PET-OMat-S (machine-learned potential) run on rock-salt scandium arsenide, (001) in-plane biaxial strain of +2% finished: E_strain = 9.976 meV per atom, mean in-plane stress (negative in compression) = 3.670 GPa
PET-MAD-S 1.6 (machine-learned potential) run on Al₅C₃N [No. 194], -1% [0001] uniaxial strain finished: E_strain = 1.142 meV per atom, tension-positive uniaxial stress = -3.230 GPa
HSEsol run on tin monoxide (SnO), sheet, uniaxial strain of +4.8% parallel to the shortest primitive vector, no Poisson relaxation finished: electron affinity = 2.35 eV
GFN1-xTB (tight binding) run on In₃P₂As [No. 44] finished: Debye temperature from elastic wave velocities = 230.0 K